With PBEsol on HSE06 geometries, we obtain for a complex of a hafnium dopant on an aluminum site and a sulfur dopant on a nitrogen site in AlN (charge +1, spin 1/2, about Cs symmetry, nucleus: Al with 3 N at 1.85 to 1.86 Å and 1 S at 2.21 Å, 3.75 Å from the atom with the most spin, mean of 2 alike) (remark: the isotropic part lacks core polarization) an isotropic ²⁷Al hyperfine coupling a of 8.83 MHz and an axial ²⁷Al hyperfine coupling b (A∥ = a + 2b) of 1.18 MHz.

With HSE, we obtain for Ca on Al's site next to Si on Al's site in alpha-Al2O3 (R-3c) (charge +2, spin 1, about C1 symmetry, nucleus: Al with 6 O at 1.80 to 2.20 Å, 2.2 Å from the atom with the most spin) (remark: the isotropic part lacks core polarization) an isotropic ²⁷Al hyperfine coupling a of -11.5 MHz and an axial ²⁷Al hyperfine coupling b (A∥ = a + 2b) of 0.25 MHz.